First-principles data

formula; system; functional; saddle-point distance R(B···N) of the bond formed in the reaction [Å]; TS bond length of the scissile N-H bond [Å]; TS bond length of the scissile B-Cl bond [Å]
β-Si3N4(0001) with NH2 at 6.0 × 10¹⁴ cm⁻² and NH at 6.0 × 10¹⁴ cm⁻²; "reaction Al-N-H* + BCl3 → Al-N-BCl2* + HCl (next cycle's ligand exchange; following N-H* + AlMe3 → N-AlMe2* + CH4 and then N-AlMe2* + NH3 → N-AlMe(NH2)* + CH4 and then N-AlMe(NH2)* + NH3 → N-Al(NH2)2* + CH4; the grafted Al is bonded to one N and two NH2 of the surface), computational cell spanning 1.50 nm^2"; r2SCAN+rVV10; 1.41; 1.95; 2.51